crystal; space group; case; functional; remark; result; experiment
Zn3SSe2; P3m1; -; DD-PBE0; -; "calculated largest eigenvalue gap in the neighborhood of the Fermi level 2.593 eV; calculated HOMO-LUMO gap 2.593 eV"; -
K2NiF4-type Ca2SiO4; -; Ni_{Ca} center, doped with 25% nickel; PBEsol; doubtful; calculated largest eigenvalue gap in the neighborhood of the Fermi level 1.581 eV; -
Cr2K2O7; C2/c; S_{Cr} center, 1 out of 8; rSCAN; -; "calculated largest eigenvalue gap in the neighborhood of the Fermi level 2.766 eV; calculated HOMO-LUMO gap 2.766 eV"; -
SiO2; I-42d; Fe substituting for Si, 12.5% Fe; r²SCAN+SOC; -; "calculated largest eigenvalue gap in the neighborhood of the Fermi level 2.601 eV; calculated HOMO-LUMO gap 0.906 eV"; undoped SiO2 (hexagonal, P3121): band gap 8.9 eV (direct)